formula  space group  case  theory  remark  result
monolayer BN on a polar monolayer of α-In2Se3-type In2Te3  -  √3×√3 on 1×1 cells, rotated by 30°, the polar layer strained to fit, the polar layer's dipole away from BN, which lies on its sixfold side  rev-vdW-DF2  not checked against measurements  VBM energy difference ΔE_VBM (BN minus polar layer) -0.653 eV; valence band maximum of BN relative to the vacuum level below the polar layer -5.445 eV; CB offset of BN measured from the polar layer's CB edge 3.403 eV; energy of the BN conduction band bottom minus the vacuum energy under the polar layer -0.776 eV
Si(100)-(2×1) with two H per dimer, one on each dimer atom  -  reaction Si-H* + Ru(EtCp)2 → Si-Ru(EtCp)* + EtCpH (Ru(EtCp)2 = bis(ethylcyclopentadienyl)ruthenium) at a full inhibitor layer of butylphosphonic acid (bound by BuPO3H2 + H* → PC4H10O3* + H2; 5.1 per nm²), 1.18 nm² supercell  rev-vdW-DF2//r2SCAN+rVV10  not checked against measurements; a surface atom is drawn up, over an unknown barrier; from a constrained structure, not a true saddle; its electronic state is in doubt; other bonds change too  transition-state energy referenced to the reactants at infinite separation 5.39 eV; activation barrier relative to the adsorbed state 5.95 eV
Ru  No. 194  freestanding 0.7-nm-thick (101̄0)-oriented thin film, 6-layer slab, Ru-terminated on both sides with an as-cut outer interlayer spacing of 0.78 Å, ordered F adlayer on the top surface at 8.7 atoms/nm², transport along [12̄10] at 300 K  PBEsol on rescaled r2SCAN geometries  not checked against measurements; functionals differ widely on its moments  ballistic Landauer conductance per unit width at μ − EF = -0.2 eV 12.3 G₀/nm; ballistic Landauer conductance per unit width at μ − EF = -0.1 eV 12.6 G₀/nm; ballistic Landauer conductance per unit width at μ − EF = +0.1 eV 12.6 G₀/nm; ballistic Landauer conductance per unit width at μ − EF = +0.2 eV 11.3 G₀/nm
a-HfO₂ between two TiN(001) contacts (5.2 extra O/nm²)  -  Hf atom (bonded to 7 O at 2.07 to 2.38 Å and 1 F at 2.61 Å; bonded to the added F; 3.4 Å into the amorphous HfO2 from the electrode's outer plane) at F on O's site (1.9 Å into the amorphous HfO2 from the electrode's outer plane) in a stack  PBEsol ΔSCF on r2SCAN geometries  atoms' shifts narrowly missed their lab check; one small model of the interface; the stack has a lower, rebuilt form; the oxide's binding energies are probably too high  ΔEB(Hf 4f) relative to HfF₄ vapor (solid referred to the Fermi level, vapor to the vacuum level) -8.13 eV
a C dangling bond (backed by three Si) near the interface of SiO2 on the polar faces of 4H-SiC  -  0.8 Å into the 4H-SiC from interface 2, the C face, (000-1), of 4H-SiC against SiO2, total charge -1, reaction: C-H + H in a bond of the channel → bare C + H2  HSE  one path at one site in one model; the bonds that change differ from those named; an end point may not be fully relaxed; the path dips below its end; this method missed its lab check  energy of the final state relative to the neutral dangling bond alone, H2 in the gas and an electron at the conduction edge of 4H-SiC -1.24 eV
the reaction 3/2 [Al(N(CH3)2)3]2(g) + Ni(CH2CHCH2)2(g) + 5/2 H2(g) → NiAl(s) + 2 Al(CH2CHCH2)(N(CH3)2)2(g) + 5 HN(CH3)2(g)  -  -  ωB97M-V with measured sublimation enthalpies and rev-vdW-DF2's formation energy of the solid  this method missed its lab check  298 K reaction enthalpy 2.18 eV
gas-phase dissociative electron attachment e⁻ + BH(NEtMe) → BH⁻ + NEtMe  -  -  CCSD(T)//ωB97X-D3(BJ)  not checked against measurements  thermodynamic energy threshold E_thr at 0 K 4.41 eV
InGaZnO₄ (amorphous, quench rate = 3 K/ps)  -  Zn atom (bonded to 4 O; 3.34 Å from the defect) at interstitial H (charge -1; as H on metal; nearest metals Zn at 1.7 Å, Ga at 1.8 Å, Ga at 3.0 Å, Zn at 3.3 Å and Ga at 3.3 Å)  LAK on r2SCAN geometries  such values missed their lab check; a learned potential made the glass; usually not the lowest form at this charge; includes a lasting rearrangement of the glass  ⁶⁷Zn quadrupolar coupling constant C_Q 23.3 MHz
gas-phase reaction ZnH(OtBu) → ZnH + OtBu  -  -  a collision-limit estimate on PBE0-D3(BJ)  not checked against measurements  upper-bound log10 k(p→∞) at 200 °C, with k in s⁻¹ -21.1; upper-bound log10 k(p→∞) at 300 °C, with k in s⁻¹ -14.2; upper-bound log10 k(p→∞) at 400 °C, with k in s⁻¹ -9.5
unpassivated W(110) surface  -  reaction SiMe3* → SiMe2* + Me* (further dissociation; following SiMe3(NMe2) → SiMe3* + NMe2*; the grafted Si is bonded to three W of the surface), 1.13 nm² surface cell  rev-vdW-DF2//r2SCAN+rVV10  not checked against measurements  activation barrier 0.46 eV; activation energy of the reverse reaction 0.41 eV
monoclinic (P21/c) ZrO2 with La on 6.25% of the cation sites and F on 3.12% of the anion sites  -  stress-free, one quasi-random Zr30La2O62F2 cell  r2SCAN+rVV10  -  effective number of nearest neighbors of F 2.8; average first-shell bond length of F 2.237 Å
m-HfO₂  -  ruthenium at an interstitial site, net magnetization 2 μB (q = +2), 1 μB (q = +1)  r²SCAN  the spin is unsure; the host also self-traps holes; such barriers missed their lab check, and real ones can be far lower  classical hole capture barrier at charge +1 from the configuration coordinate diagram 0.43 eV; Marcus hole-capture barrier, q = +1 0.42 eV